Computed values

| Crystal | Space group | Method | Direction-averaged hole mass mh (harmonic mean) [mₑ] |
|---|---|---|---|
| HgTe5Zn4 | P3m1 | SOGGA | 0.187 |